Ga2GeS (I-42d, No. 122), at 4 GPa by HSE06 hybrid DFT => lowest optical-branch frequency at the BZ center (negative for an imaginary mode) 73.86 cm-1
ZnAgAu2Sc2Mg2 (P-4m2, No. 115) by PET-MAD-S 1.6 (machine-learned potential) (remark: without LO-TO splitting) => highest optical phonon frequency at Γ 248 cm-1